Simulation summary

crystal & symmetry & case & method & remark & result \\
\hline
Ti6InGa & Cmmm & - & r²SCAN & - & maximum local magnetic moment 0.94 Bohr magnetons; saturation magnetization 0.00 T; spin polarization ratio at the Fermi energy (absolute value) 0.00 % \\
Ho3Er3Ta4B20 & Cmmm & (011) surface & r2SCAN+rVV10 & - & surface energy 2.73 J/m2 \\
CaMgAl2Te2S3 & P3m1 & - & HSE & - & computed band-gap energy 3.02 eV \\
Hf2 Se1 Si2 Te1 & P4mm & - & r2SCAN+rVV10 & - & bulk modulus B 66 GPa \\
P4 Pa1 Th2(103) slab & I$\bar{4}$2d & - & r²SCAN & - & surface energy 1.29 J/m2 \\
Ni1 O6 Pt1 Ra2 & P$\bar{3}$m1 & - & r2SCAN+U & - & shear modulus G 21.5 GPa; elastic modulus (E) 59.5 GPa \\
Co1 Sc1 Si1 & Pnma & - & GGA-PBEsol & - & net magnetic moment μ 0.00 Bohr magnetons per atom \\
W2FeNiB2 & Pmn21 & - & r²SCAN & - & E$_{f}$ -0.32 eV per atom \\
Ag1 Ir2 Sn1 & Fm$\bar{3}$m & - & r²SCAN & - & density 15.73 g cm⁻³; ΔE vs. competing phases 287 meV per atom; cohesive energy (E$_{coh}$) 4.93 eV per atom; total DOS at the Fermi energy 0.33 per eV per atom \\
Cu16 Gd7 O32 Zn1 & P1 & - & r2SCAN+U & the magnetic order is undecided & net magnetic moment μ 0.11 Bohr magnetons per atom \\
Ca1 O2 Y2 & I4/mmm & - & r2SCAN+rVV10 & - & lowest formation energy of an A$_{B}$ + B$_{A}$ antisite defect pair 1.13 eV \\
AgAuSe & P21/m & - & r²SCAN & - & net magnetic moment μ 0.00 Bohr magnetons per atom \\
Sc2 Te4 Zr1 & P2$_{1}$/m & - & r2SCAN+rVV10 & - & density 5.89 g cm⁻³; ΔE vs. competing phases 27 meV per atom; cohesive energy (E$_{coh}$) 4.80 eV per atom; total DOS at the Fermi energy 0.49 per eV per atom \\
O6 Si2 Sn1 & C2/c & - & HSE & - & computed band-gap energy 5.24 eV \\
Au7 I1 In8 Se16 & Pmm2 & - & HSEsol & - & net magnetic moment μ 0.00 Bohr magnetons per atom \\
Fe2NiSi3 & P212121 & - & r²SCAN & - & shear modulus G 128 GPa; elastic modulus (E) 313 GPa \\